crystal & space group & case & functional & remark & result \\
\hline
clean (110) facet of Mo & - & reaction MoO2Cl2 → MoOCl2* + O* at a full inhibitor layer of HCOOH (bound by HCOOH → CHO2* + ½ H2; 7.2 per nm²), 1.54 nm² surface unit cell, gas-phase pressure of 10 Pa & transition-state theory on r²SCAN+rVV10 & not checked against measurements; from a constrained structure, not a true saddle; the adsorbed precursor is ionized, so this holds only at about one per cell; with estimated vibrations & Arrhenius activation energy of the reaction from the adsorbed state at 400 °C 0.30 eV; log10 of the pre-exponential factor for the reaction from the adsorbed state in s⁻¹ at 400 °C 11.5; log10 of the forward rate constant from the adsorbed state (s⁻¹) at 400 °C 9.2; log10 of the forward turnover frequency in s⁻¹ at 400 °C, neglecting the reverse reaction 1.5 \\
H-covered Si(110) & - & reaction Ga(CH3)3(g) + H* → Ga(CH3)2* + CH4(g) (exchange with a surface group; the two bonds swap partners) at a surface Si atom, 1.25 nm² cell & r²SCAN+rVV10 & - & post-reaction bond distance R(Ga-Si) of the newly formed bond 2.41 angstrom \\
AlN & - & tin-on-aluminum substitution, q = -1, w/o free-carrier scattering, directional avg. & HSE06 (partly with r²SCAN force constants) + T-matrix and Boltzmann transport & the same calculation in r2SCAN missed its lab check on dopants that give free carriers; the defect's scattering is probably a little low; rough, as it's largely extrapolated to long waves & phonon thermal conductivity at room temperature and a defect density of 1 × 10²¹ cm⁻³ 24.6 W/m-K \\
the aqueous cleavage of the Si-C bond of Si(OH)3-CH2Cl (a cluster model of a low-k film, as made or after a plasma) by HF2⁻ & - & 3 further explicit waters, etchant at 1 mol/L, associative path & r²SCAN-D4/SMD//B3LYP-D4 & this method missed its lab check & relative Gibbs energy of the pre-reactive complex (25 °C, separated reactants as zero) -0.1 kJ/mol; G$_{rel}$ of the Si–F bond-forming, H-transfer transition state TS1 (25 °C, zero at separated reactants) 42.8 kJ/mol; free energy ΔG of the reaction intermediate referenced to infinitely separated reactants (adduct, 25 °C) 29.5 kJ/mol; ΔG(TS2) vs. separated reactants (Si–C scission, 3 H transfers, 25 °C) 114.8 kJ/mol; product-complex free energy at 25 °C, referenced to the free reactants -103.9 kJ/mol \\
vacancy-compensated Gd-doped Hf$_{0.5}$Zr$_{0.5}$O$_2$ in the antipolar Pbca structure, 6.25% Gd on cation sites, 1.56% V_O on O sites & - & polar-phase (001) in-plane lattice, ε$_∥$ = -1%, this phase in its lowest-energy epitaxial orientation, single quasirandom Hf$_{15}$Zr$_{15}$Gd$_2$O$_{63}$ supercell & GGA-PBEsol & not checked against measurements & relative energy (polar Pca2_1 film = 0) -14.1 meV per formula unit \\
the reaction CH2CHC(CCH)CHC* → CHCHC(CCH)CHC* + H* on Ru(10-15) & - & - & rev-vdW-DF2 & - & C-H separation at the saddle point for the dissociating bond 1.57 angstrom; rigid-slab imaginary frequency at the first-order saddle point, given as a positive number 820 cm-1; net QTAIM charge on the adsorbate in the transition state -1.50 e; ZPE correction to the forward barrier -0.11 eV \\
ε-Cu3Sn & Pmmn & with the a axis shorter than b & HSE06 hybrid DFT & not checked against measurements & areal ballistic conductance for transport normal to the (111) plane 0.760 ×10¹⁵ S/m²; direction-averaged specific Sharvin conductance 0.753 ×10¹⁵ S/m² \\
InGaZnO$_4$ & P2/m & complex of a tin-on-indium substitution and a gallium vacancy, ordered cation arrangement, most stable geometry at each charge q & DD-r²SCAN & the supercell may bias an open shell's anisotropy; not checked against measurements & lowest principal value of the force dipole tensor at defect charge q = -1, Fermi level at the top of the valence band (positive when it dilates the crystal) 0.7 eV; intermediate principal double-force moment of the defect (elastic dipole, positive = expansive), charge -1, Fermi level at the top of the valence band 4.2 eV; largest principal elastic dipole component, q = -1, Fermi level referenced to and set at the VBM (positive sign for lattice dilation) 6.5 eV \\
alpha-Al$_2$O$_3$ & - & antimony-on-aluminum substitution, most stable geometry for each charge state & r2SCAN meta-GGA & not checked against measurements & (+2/0) thermodynamic transition level above the valence band edge 3.40 eV; dε(+2/0)/dP, referenced to the VBM 15 meV/GPa; pressure coefficient of the energy separation from the (+2/0) level up to the CBM 35 meV/GPa \\
O elimination from cyclo[CH(O)CHCHCHCHCH]* to give C$_6$H$_6$* and O* on the (211) facet of Ir & - & - & r²SCAN+rVV10//rev-vdW-DF2 & not checked against measurements & reaction energy with each species adsorbed separately -1.17 eV \\
reaction Cu(P(CH3)3)(Cp)* → Cu(Cp)* + P(CH3)3* on Al-terminated θ-CuAl2(001) & - & - & rev-vdW-DF2 & this method missed its lab check & reaction barrier measured from the adsorbed reactant 0.35 eV; TS energy vs. gas-phase reactant -1.41 eV \\
polar orthorhombic (Pca21) ZrO2 with Tm on 18.8% of the cation sites and compensating vacancies on 4.69% of the O sites & - & stress-free, one quasi-random Zr26Tm6O61 cell & DFT-LDA & the polar phase is strongly distorted & ε$_r$^S (static, mean) 29.0; ε$_a$ at fixed strain (static, long axis) 24.7; static relative permittivity ε$_r$ along the b axis at constant strain 25.9; ε$_{33}$^S (static, polar axis c) 36.4 \\
Ba$_2$HfO$_4$ (Ruddlesden-Popper) & - & single-domain (001) film, +2% epitaxial strain, P42/ncm phase, parent Ruddlesden-Popper axes a ≤ b, T = 0 K, fixed strain & DFT-LDA & not checked against measurements; functionals give different space groups & out-of-plane differential permittivity averaged over fields from −1 to +1 MV/cm 17.0; out-of-plane polarization change ΔP$_⊥$ under an applied field of 1 MV/cm 1.42 μC/cm²; stored energy density U (E = 1 MV/cm, out of plane) 0.71 J/cm³ \\
gaseous AuCl2 & - & name: gold dichloride & B2GP-PLYP-D3(BJ)//ωB97X-D3(BJ) & not checked against measurements; a ground state's spin is unsure & AIE 10.91 eV \\
Ti at the coincidence-site interface formed by Mo(110) and 3C-SiC(111) with Si termination & - & area per solute 0.84 nm², supercell with 6:5 surface cells, rotation angle 19.5°, in-plane strains in SiC of 2.3% and 0.2% & RPBE & not checked against measurements; an idealized interface, with no sites tried inside the SiC & min E$_{seg}$ vs. substitutional solute in bulk Mo (E$_{seg}$ < 0: segregation favored) -0.15 eV \\
amorphous In-Ga-Zn oxide (In:Ga:Zn = 1:3:6) & - & O atom (bonded to 2 Ga and 2 Zn; 2.81 Å from the defect) at interstitial H (charge -1; as H on metal; nearest metals Ga at 1.6 Å, Zn at 1.9 Å, Zn at 2.6 Å, Ga at 2.7 Å and Ga at 3.1 Å) & r2SCAN meta-GGA & such values missed their lab check; a learned potential made the glass; usually not the lowest form at this charge & ¹⁷O quadrupole coupling C_Q (eQV_zz/h) 1.35 MHz; quadrupole asymmetry parameter η 0.53 \\